| crystal | system | theory | remark | integrated IR absorption intensity per cell, polarised along the surface normal [km/mol] |
|---|---|---|---|---|
| clean Ir(111) | band of the antisymmetric deformation of CH3 bonded to Si (6 modes per cell) at the reacting site after the step SiHMe3 → SiMe3* + H*, simulation cell of 1.0 nm² | DFT (PBEsol) | not checked against measurements; the product may have lower forms | 3.9 |